Simulation summary

When monoclinic Sr₉Cu₂Zn₄O₁₄ (space group #12) (at 600 K) is calculated with DFT-r2SCAN, the phonon frequency at 50% of cumulative κ_lat (grain size 100 nm) is 55 cm-1 and the phonon frequency at 90% of cumulative κ_lat (grain size 100 nm) is 156 cm-1.